Q: What does r²SCAN molecular dynamics give for one impact of a neutral 50 eV Kr atom on Cl/Si(100)-(2×1) (two Cl per dimer, one on each atom) (normal incidence, impact parameter 1.91 Å to Si (1.2 Å below the top) and 0.14 Å to another Si (2.5 Å below the top), slab at 0 K) (remark: the slab is thin for this impact; one trajectory, not a mean)?
A: The greatest depth of the Kr (below the host's highest atom, negative above it) is 5.60 Å.